First-principles data

Task: estimate the PBE result for the titanium cobalt nickel silicide TiCoNiSi₆ (space group P3m1) (at 5 GPa).
Answer: cell length a 3.650 Å, unit cell dimension c 10.75 Å, calculated density 4.473 g cm⁻³, mean distance to the closest neighbouring atom 2.315 Å, minimum distance from Ti to its nearest neighbors 2.577 Å and longest center-to-vertex distance in the Ti coordination polyhedron 2.809 Å

Q: What does PBEsol give for the lead bismuth tantalum oxide Pb₂BiTaO₆ (space group Amm2) (-1.5% biaxial strain in the (001) plane)?
A: The cell length a is 7.946 Å, the lattice parameter b is 6.232 Å, the unit cell dimension c is 6.705 Å, the calculated density is 9.006 g cm⁻³, the mean distance to the closest neighbouring atom is 2.062 Å and the minimum distance from Ta to its nearest neighbors is 1.847 Å.